WTaTe₄, isolated sheet, biaxial strain ε∥ = +0.75% / RPBE / work function Φ 4.75 eV
HfTe2, sheet, +2% biaxial strain in its plane / PW91 (remark: doubtful) / work function Φ 4.78 eV
Hf₂TaS₂Se₄, isolated sheet, biaxial strain ε∥ = +0.75% / DFT (PBEsol) / work function Φ 5.06 eV
TaWSe₄, isolated sheet / DFT (PBE) / work function Φ 5.29 eV
VPBr, isolated sheet, biaxial strain ε∥ = +2% / DFT (PBE) (remark: doubtful) / work function Φ 3.97 eV
SnCuO2, sheet / DFT (r2SCAN) (remark: doubtful) / work function Φ 5.08 eV
VSn₂S₆, isolated sheet, biaxial strain ε∥ = -1% / DFT (PBE) (remark: doubtful) / work function Φ 5.81 eV
TaInPCl, isolated sheet, biaxial strain ε∥ = +1.5% / HSEsol (remark: doubtful) / work function Φ 4.57 eV
Ga₂SeTe₂, isolated sheet / DFT (PBE) / work function Φ 5.00 eV
PbSTe, isolated sheet, in the unit cell of SnSTe / hybrid DFT (HSE06) (remark: doubtful: this k-mesh is coarse for a metal) / work function Φ 5.55 eV
TiSSe, isolated sheet / DFT (PBEsol) / work function Φ 5.52 eV
WTe2, sheet, +1.5% biaxial strain in its plane / revPBE (remark: doubtful) / work function Φ 4.46 eV
Ti₂S₃Se, isolated sheet / rSCAN / work function Φ 5.72 eV
Pt₃Se₄Te₂, isolated sheet / RPBE+SOC (remark: doubtful) / work function Φ 4.62 eV
WMoO₆, isolated sheet, biaxial strain ε∥ = +0.75% / RPBE (remark: doubtful) / work function Φ 7.69 eV
GeSc₂Se₂Te₂, isolated sheet, biaxial strain ε∥ = -1% / rev-vdW-DF2 (remark: doubtful) / work function Φ 5.25 eV